Computed values

## NaBeN (No. 198)
r2SCAN results
formation energy from the elements: -0.53 eV/atom